Li2TiBr6 (#162), on the lattice of Li2HfBr6 / HSE06+D3(BJ) / calculated band-gap energy: 2.62 eV
Sc4ZrZn5 (#123) / BEEF-vdW / formation energy from the elements: -0.35 eV/atom